{"formula": "AlB2-type vanadium diboride", "sg": "P6/mmm, #191", "case": "nitrogen substituting for boron, 1/16 substitution", "xc": "DFT-r2SCAN", "electronic density of states near the Fermi level (within about 0.4 eV) [states/eV per atom]": 0.487}